Computed values

monoclinic Co2Ni3Pt2 in C2/m, no. 12 was studied in PET-OMat-S (machine-learned potential), where its formation energy from the elements equals -0.07 eV/atom. Within PBEsol, tetragonal Ca2O6ScV in P4/mmm, no. 123 is found to have a formation energy from the elements of -2.91 eV/atom. monoclinic AlAsNa in C2/m, no. 12 was studied in LDA (remark: doubtful: it includes the strain energy of another functional's geometry), where its formation energy from the elements equals -0.41 eV/atom. tetragonal Al4Fe5Ge in P4/mmm, no. 123 was studied in PBEsol, where its formation energy from the elements equals -0.33 eV/atom. orthorhombic Mn2NiTa3 in Cmmm, no. 65 was studied in MACE-MPA-0 (machine-learned potential), where its formation energy from the elements equals -0.21 eV/atom. orthorhombic Au9CuZn2 in Cmmm, no. 65 was studied in HSE06 (remark: doubtful: it includes the strain energy of another functional's geometry), where its formation energy from the elements equals -0.11 eV/atom. Within LDA, monoclinic CrCuTe2 in Cm, no. 8 (remark: not the ground state; doubtful: it includes the strain energy of another functional's geometry) is found to have a formation energy from the elements of 0.07 eV/atom. Within BLYP, HfFeCu4 in F-43m (remark: doubtful: it includes the strain energy of another functional's geometry) is found to have a formation energy from the elements of 0.07 eV/atom.